transition-state theory on RPBE with r2SCAN+rVV10's prefactor gives a single Mo adatom on Cu(110) under 1.5% of biaxial tension (remark: not checked against measurements; the adatom is metastable, as it's lower once it enters or rearranges the surface) a Γ_hop per path in the easiest direction at 25 °C of 3.9e+09 s⁻¹, a Γ_hop per path in the easiest direction at 100 °C of 1.3e+10 s⁻¹ and a Γ_hop per path in the easiest direction at 250 °C of 5.1e+10 s⁻¹.
transition-state theory on PBEsol with r2SCAN+rVV10's prefactor predicts that a W monomer on a pseudomorphic Ag monolayer supported on W(110) (remark: not checked against measurements; the clean slab's structure differs between functionals; the added element's arrangement is assumed) has a Γ_hop per path in the easiest direction at 25 °C of 260000 s⁻¹, a Γ_hop per path in the easiest direction at 100 °C of 6e+06 s⁻¹, a Γ_hop per path in the easiest direction at 250 °C of 2.2e+08 s⁻¹ and a Γ_hop per path in the easiest direction at 400 °C of 1.6e+09 s⁻¹.
transition-state theory on r2SCAN+rVV10 with PBEsol's prefactor predicts that a single Cu adatom on Ru(0001) with Zn in a quarter of its top layer (remark: not checked against measurements; the slab's magnetism may be an artefact; the added element's arrangement is assumed) has a Γ_hop per path in the easiest direction at 25 °C of 1e+07 s⁻¹, a Γ_hop per path in the easiest direction at 100 °C of 1.2e+08 s⁻¹, a Γ_hop per path in the easiest direction at 250 °C of 1.8e+09 s⁻¹ and a Γ_hop per path in the easiest direction at 400 °C of 8.5e+09 s⁻¹.
transition-state theory on PBEsol gives one Rh adatom on Rh(111) with substitutional Mn at x = 0.25 in the first atomic layer (remark: not checked against measurements; the added element's arrangement is assumed) a Γ_hop per path in the easiest direction at 25 °C of 1.8e+08 s⁻¹, a Γ_hop per path in the easiest direction at 100 °C of 1.2e+09 s⁻¹, a Γ_hop per path in the easiest direction at 250 °C of 9.5e+09 s⁻¹ and a Γ_hop per path in the easiest direction at 400 °C of 3e+10 s⁻¹.